First-principles data

[transition-state theory on RPBE-D3(0) on r²SCAN+rVV10 geometries] one sulfur atom on free-standing monolayer hexagonal BN with a B monovacancy whose 3 surrounding atoms are replaced by O (remark: not checked against measurements; bonds of the sheet break open; the atom probably desorbs more easily than it passes; rough, by a factor of ten or more; no tunnelling): lg(k_cross/s⁻¹) for the barrier through the sheet (from the landing site, 25 °C) = -26.3, lg(k_cross/s⁻¹) for the barrier through the sheet (from the landing site, 400 °C) = -5.0